First-principles data

| compound | space group | functional | result |
|---|---|---|---|
| K₅AgO₂Se | No. 123 | DFT-PBEsol | static permittivity 8 |
| Rb2InAuH6 | I4/mmm | PET-MAD-S 1.6 (machine-learned potential) | energy of formation -0.1 eV/atom |